Simulation summary

## amorphous indium-gallium oxide (1:5 In:Ga), O atom (bonded to 3 Ga at 1.86 to 1.89 Å), no defects, quench #7
LAK on r2SCAN geometries results
remark: such values missed their lab check; a learned potential made the glass
¹⁷O quadrupole coupling constant (C_Q): 4.15 MHz

## slab model of the orthorhombic Pca21 Hf0.5Zr0.5O2 (010) surface (free-standing, 6 cation layers), polar axis c, Hf and Zr in alternate planes, 2×1 cell, bare, doped with 1 Si for Hf per 53 Å² cell, dopants in the outermost cation layer
one-shot HSE06 on r2SCAN+rVV10 orbitals and geometries results
remark: not checked against measurements
solution energy with α-cristobalite consumed and monoclinic HfO2 released: -0.208 eV per Si